Calculated properties

compound & system & functional & Bader charge of Hf (ground state) [e] & Bader charge of Hf (with the core hole, counting its charge) [e] \\
\hline
hydroxyl-covered monoclinic HfO$_2$(-111) with OH densities of 2.3 nm⁻² (terminal) and 2.3 nm⁻² (bridging) & surface Hf atom (bonded to 6 O, and to O of the adsorbate; 1.8 Å below the adsorbate-free surface's top heavy atom) beside intact adsorbed EtOH, θ = 0.76 nm⁻² & r²SCAN on r²SCAN+rVV10 geometries & 2.67 & 2.81 \\